First-principles data

When SrSbSe2F (P4/nmm) is calculated with r²SCAN+rVV10, the formation energy is -1.92 eV/atom.

We ran r²SCAN+U on cubic RbNiF3 (Pm-3m) and found that its formation energy is -2.65 eV/atom.

We ran r²SCAN+U on Sr4AlMoO8 (Cmmm) and found that its formation energy is -3.02 eV/atom.

As measured, IrBr3 (C2/m) has a formation enthalpy of -33.1 kcal/mol (298 K). We ran r²SCAN+rVV10 on IrBr3 (C2/m) and found that its formation energy is -0.39 eV/atom.

We ran r²SCAN+rVV10 on Sr2CuO2I2 (I4/mmm) and found that its formation energy is -2.01 eV/atom.

When Ca3PN (Pnma) is calculated with r2SCAN, the formation energy is -1.25 eV/atom.

When NH4La(SO4)2 (P21/m) is calculated with r2SCAN, the formation energy is -1.67 eV/atom.

When Ga2MoO4(SeO3)2 (Pnma) is calculated with r2SCAN, the formation energy is -1.57 eV/atom.

We ran r2SCAN on SrTaO3 (Pnma) and found that its formation energy is -3.12 eV/atom.

In experiments on RuS2 (Pa-3), the formation enthalpy is -196.6 kJ/mol (298 K). When laurite (ruthenium disulfide) is calculated with r2SCAN, the formation energy is -0.70 eV/atom.

We ran r2SCAN on rhombohedral sodium hexafluoroarsenate (R-3) and found that its formation energy is -2.58 eV/atom.

When LiCa2C3H (P4/mbm) is calculated with r2SCAN, the formation energy is -0.38 eV/atom.